Simulation summary

## InIrBa4 (space group C2/c, no. 15)
DFT (r2SCAN) results
ΔH_f: -0.31 eV/atom

## MgMo2N2S2 (space group P-3m1), (0001) surface
DFT (r2SCAN) results
specific surface energy: 0.04 J m⁻²

## SnTiO4(110) (space group Pnc2, no. 30)
DFT (r2SCAN) results
ionization energy: 8.22 eV

## LiSc3O3N (space group Pm-3m)
DFT (r2SCAN) results
polarised reflectance contrast ΔR at 633 nm: 0 points
imaginary part of the interband dielectric function averaged over 800–2500 nm: 1.0
spectrally averaged (700–1350 nm) volume-normalised absorption of a small nanosphere in water: 37.6 μm² per μm³
spectrally averaged (400–700 nm) volume-normalised absorption of a small nanosphere in water: 17.0 μm² per μm³

## TiNb2C3 (space group C2/m), (10-1) surface
DFT (r2SCAN) results
specific surface energy: 1.65 J m⁻²

## RuO2 (space group Pbcn, no. 60)
r2SCAN+rVV10 results
ρ: 7.18 g/cm^3
E_hull (compound itself excluded from the hull): 46 meV per atom
E_coh: 5.32 eV/atom
density of states at the Fermi level: 0.20 per eV per atom
lab value: RuO2 (P42/mnm): cohesive energy = 5.02 eV per atom (heats of formation); RuO2 (tetragonal, P42/mnm): density = 6970 kg/m³ (298 K)

## Ge3N4 (space group P31c, no. 159)
DFT (r2SCAN) results
bulk modulus: 186 GPa
lab value: bulk modulus = 178 GPa (α)

## Ag2Ni3Mn3FePtAs2O24P4 (space group C2, no. 5)
r2SCAN+U results
bulk modulus: 125 GPa